Ba5Co5O14 [P-3m1], C substituting for O (site 1 of 3), 1 in 14 | DFT (r2SCAN) (remark: doubtful) | substitution energy 5.93 eV
C16N8H48BrCl3 [P1, no. 1] | HLE16 | mean electronic relative permittivity 2.256 | long-wavelength refractive index (mean over directions) 1.502
Ni3Mg [P6_3/mmc, no. 194], (10-10) slab, 8.9 Å slab | hybrid DFT (HSE06) (remark: doubtful) | work function 3.85 eV
Al3PtHf3Ge2 [P-62m, no. 189], (10-10) slab, 17.6 Å slab | DFT (r2SCAN) | work function 3.68 eV
Pd2Te3 [R-3m], neutral Pd interstitial, 35-atom cell, Pd-rich | DFT (PBEsol) | formation energy -0.16 eV
Al3Pt2La2Mg [Cm, no. 8] | PET-MAD-S 1.6 (machine-learned potential) | volume 21.8 Å³ per atom
AlGa2P2Sb [Fmmm, no. 69] | hybrid DFT (HSE06) | density of states within about 0.4 eV of the Fermi level 0.376 states/eV per atom
RuWTa4, slab cut parallel to the (110) plane, about 9 Å thick, with iron in place of the outermost ruthenium | DFT (PBEsol) | work function 4.62 eV
C11b PdTi2, Bi-for-Ti substitution, dopant: Bi, 25% | hybrid DFT (HSE06) | density of states within about 0.4 eV of the Fermi level 0.569 states/eV per atom
IrFe2 [C2/m, no. 12], (100) slab, 4.2 Å slab | HISS (remark: doubtful: it includes the strain energy of another functional's geometry) | surface energy 2.49 J/m²
Pt8Co [I4/mmm, no. 139], (100) slab, 4.1 Å slab | DFT (r2SCAN) | density of states within about 0.2 eV of the Fermi level 1.093 states/eV per atom | largest spin moment on one atom 2.279 μB
Rh6MnCr [P-6m2, no. 187], neutral Cr-on-Rh antisite (site 2 of 2), 24-atom simulation cell | DFT (PBEsol) (remark: doubtful) | density of states within about 0.4 eV of the Fermi level 1.079 states/eV per atom | spin polarisation near the Fermi level 17.57 % | net spin moment of the cell 4.233 μB | largest spin moment on one atom 2.670 μB
SrRh6GeAs3 [P-6m2], neutral As-on-Rh antisite (12-fold site), 33-atom cell, from the pure elements | MACE-MPA-0 (machine-learned potential) | formation energy 1.86 eV
Al2Sr3Ge2 [Immm, no. 71], (010) slab, 12.0 Å slab | r2SCAN+rVV10 | work function 3.45 eV
Al2Au3 [Pnma, no. 62], (100) slab, 17.9 Å slab | DFT (r2SCAN) | work function 4.37 eV
YScCSe [P63mc], (11-20) surface, 3.6 Å film | DFT (PBEsol) | electron affinity 2.46 eV
PbGeI4 [C2/m] | rVV10 | formation energy -0.85 eV per atom
HfRh4Ga3 [P4/mmm], Zn substituting for Ga (site 2 of 3), 1 in 12 | PET-OMat-S (machine-learned potential) | substitution energy 0.15 eV
ZnCs4As2 [R-3m, no. 166], (11-20) slab, 15.4 Å slab | hybrid DFT (HSE06) | mean distance to the nearest neighbour 3.051 Å | distance between the film's outermost nuclei 12.90 Å | shortest distance between two atoms 2.310 Å
Zn2Pt3Mg3 [P6_3/mcm, no. 193], Ga-for-Zn substitution, on 1 of 8 sublattice sites | DFT (r2SCAN) | density of states within about 0.4 eV of the Fermi level 0.346 states/eV per atom
ordered Hf0.5Ti0.5C [R3m, no. 160] | r2SCAN+rVV10 | density of states within about 0.4 eV of the Fermi level 0.139 states/eV per atom
Ca5Zn2Sb [Fmmm], neutral Sb vacancy, 32-atom cell | DFT (LDA) | density of states within about 0.4 eV of the Fermi level 0.886 states/eV per atom
Cu7Au5 [C2/m, no. 12], neutral Cu vacancy (site 1 of 4), Cu-rich environment, 36 atoms per supercell | r2SCAN+D3(BJ)-ATM+SOC (remark: doubtful: it includes the strain energy of another functional's geometry) | formation energy 0.81 eV
Hf3SiC [Cmcm, no. 63] | DFT (r2SCAN) | calculated band gap 0.00 eV